rev-vdW-DF2 gives the band of the bend of OH bonded to two Hf (the higher in wavenumber of 2 such; 3 modes per cell) at the reacting site before the step N-H* + HfCl4 → N-HfCl3* + HCl on aminated monoclinic HfO2(001), with 3.8 bridging NH2 and 3.8 bridging OH per nm² (1.1 nm² cell) (remark: not checked against measurements) an IIR per cell (E ⊥ surface) of 1.5 km/mol. PBEsol gives the band of the N-H stretch of weakly hydrogen-bonded NH bonded to two Si (3 modes per cell) at the reacting site before the step N-H* + HfBr4 → N-HfBr3* + HBr on β-Si3N4(0001) with 6.0 NH2/nm² and 6.0 NH/nm² (1.5 nm² cell) (remark: not checked against measurements) an IIR per cell (E ⊥ surface) of 56 km/mol. PBEsol gives the band of the antisymmetric N-C stretch of CH3 bonded to N (mixed with the rock of CH3 bonded to N; one mode per cell) at the reacting site after the step SiMe3(NMe2) → SiMe3* + NMe2* on bare α-quartz SiO2(0001) with a siloxane-bridged termination (1.4 nm² cell) (remark: not checked against measurements; the product may have lower forms) an IIR per cell (E ⊥ surface) of 0.1 km/mol. r²SCAN+rVV10 predicts that the band of the bend of GeH bonded to three Si (2 modes per cell) at the reacting site after the step Cl* + H* → HCl(g) (with one atom from each of two neighbouring top atoms that aren't dimerised (SiH-Cl and GeH-H); each site atom also has an outer H) on otherwise H-covered Si(001)-2×1 (2.4 nm² cell) (remark: not checked against measurements; the product may have lower forms) has an IIR per cell (E ⊥ surface) of 0.3 km/mol. rev-vdW-DF2 predicts that the band of the C-H stretch of CH2 bonded to C and two Rh (the lower in wavenumber of 2 such; one mode per cell) at the reacting site before the step Et* + H* → C2H6 (earlier: C2H6 dissociates at a bond to H) on bare rhodium (111) substrate (1.0 nm² cell) (remark: not checked against measurements) has an IIR per cell (E ⊥ surface) of 7.0 km/mol. PBEsol gives the band of the O-H stretch of hydrogen-bonded OH bonded to Ga and In (one mode per cell) at the reacting site after the step O-AlCl2* + H2O → O-AlCl(OH)* + HCl (earlier: AlCl3 monomer binds at O-H and loses Cl as HCl) on a-InGaZnO4 surface at a coverage of 6.9 OH/nm² (1.2 nm² cell) (remark: not checked against measurements; one small patch, and a learned potential made the glass; the product may have lower forms; rough, from few k-points) a sum of the two in-plane components of the infrared intensity per cell of 2600 km/mol. rev-vdW-DF2 gives the band of the twist of NH2 bonded to two Mo (mixed with the rock of NH2 bonded to two Mo; wag of NH2 bonded to two Mo; the lower in wavenumber of 2 such; one mode per cell) at the reacting site after the step N2H4 → NH2* + NH2* (N2H4 dissociates at its N-N bond) on bare molybdenum (110) substrate (1.1 nm² cell) (remark: not checked against measurements; the product may have lower forms) an IIR per cell (E ⊥ surface) of 0.0 km/mol. r²SCAN+rVV10 gives the band of the rock of CH3 bonded to Si (the highest in wavenumber of 3 such; 3 modes per cell) at the reacting site after the step SiMe3(NMe2) → SiMe3* + NMe2* on ruthenium(0001) carrying a quarter monolayer of oxygen in hcp hollows, (2×2) (1.0 nm² cell) (remark: not checked against measurements; the product may have lower forms) an IIR per cell (E ⊥ surface) of 110 km/mol.